DFT results

Crystal & Symmetry & Theory & Result \\
\hline
Ba₄Ag₂PbBi₂Te₆ & No. 166 & HSE06 with spin-orbit coupling & excess of the least direct gap over the band gap by HSE06 with spin-orbit coupling 0.15 eV; narrowing of HSE06's band gap by spin-orbit coupling -0.36 eV; band gap by HSE06 without spin-orbit coupling 0.00 eV \\
Cd₄SiAs₂Te₃ & No. 5 & HSE06 with spin-orbit coupling & excess of the least direct gap over the band gap by HSE06 with spin-orbit coupling 0.00 eV; narrowing of HSE06's band gap by spin-orbit coupling 0.18 eV \\